DFT results

LDA predicts that Bi2Te (P-3m1) (-0.75% biaxial strain in the (0001) plane) has an energy relative to the unstrained cell of 0.358 meV/atom and a mean in-plane stress, positive in tension of -0.364 GPa. PET-OMat-S (machine-learned potential) gives Li8HfO6 (R-3) (-1% biaxial strain in the (0001) plane) an energy relative to the unstrained cell of 1.149 meV/atom and a mean in-plane stress, positive in tension of -2.096 GPa. LDA gives Ge₃Si₂Sn (I4̄m2) ((001) biaxial strain, ε = -1.5%) an energy relative to the unstrained cell of 4.395 meV/atom and a mean in-plane stress, positive in tension of -2.070 GPa. CHGNet 0.3.0+D3(BJ) (machine-learned potential) gives ordered Zn₀.₂₅Cd₀.₇₅Se (I4̄2m) (-0.8% strain applied along the [110] axis) an energy relative to the unstrained cell of 0.119 meV/atom and a uniaxial stress, positive in tension of -0.182 GPa.